DFT results

Q: What does HSE06 ΔSCF on r2SCAN+rVV10 geometries give for an Al atom (bonded to 3 O, and to O of the surface) of intact adsorbed Al(OMe)3 on hydroxylated α-Al2O3(0001), with 15.3 bridging OH per nm² (coverage 0.73 per nm²) (remark: its lab check passed, but had no case like this; its calibration, in a metal, may not carry over)?
A: The BE(Al 2p3/2) relative to E_vac of the surface prior to adsorption (single-line experimental calibration) is 78.28 eV.